According to PET-OMat-S (machine-learned potential), Ag substituting for Mg in chalcopyrite MgSiP2 in I-42d (1 in 10) has a substitution energy E_sub of 1.54 eV.

At the r²SCAN level, Al₃Ni₂Ru in P4/mmm shows an a-axis lattice constant of 2.968 angstrom, a lattice constant c of 8.393 angstrom, a calculated density of 6.726 g/cc, a mean NN distance of 2.510 angstrom and a minimum atomic pair distance r_min of 2.487 angstrom.

According to GGA-PBEsol, Re substituting for Si in Cu2ZnSiS4 in Pmn21 (1 in 4) has a net spin magnetisation per cell of 1 μB and a maximum local spin moment of 0.433 μB.

According to MACE-MPA-0 (machine-learned potential), a Cd atom occupying an Au lattice site (CdAu) in AuSb₂S₂ in P-1 (sublattice concentration 1/6) (remark: doubtful: it includes the strain energy of another functional's geometry) has a substitution energy E_sub of 0.34 eV.

According to HSE06, a Hf atom occupying a Sc lattice site (HfSc) in AlScLu₂O₆ in R3 (sublattice concentration 1/4) has an a-axis lattice constant of 5.328 angstrom, a lattice constant c of 15.54 angstrom, a mean dopant-site bond length (CN = 6) of 2.140 angstrom and a lattice volume change on a per-atom basis of 0.019 %.

According to rMS-RPBEl, a Ba atom occupying a Sr lattice site (BaSr) (12-fold site) in Mg₅Sr₂Si₃ in Cmm2 (sublattice concentration 1/6) has a DOS near EF (about ±0.4 eV) of 0.259 states/eV per atom.

According to r2SCAN+rVV10, a Mn atom occupying a Cr lattice site (MnCr) in HfCrCN in Cm (sublattice concentration 1/8) (remark: doubtful) has a net spin magnetisation per cell of 0.477 μB and a maximum local spin moment of 3.103 μB.

At the SevenNet-0 (machine-learned potential) level, a neutral missing Nb atom (VNb) in Co₂IrNb in P4/mmm (32-atom supercell, elemental reference states) shows a ΔEf of 2.73 eV.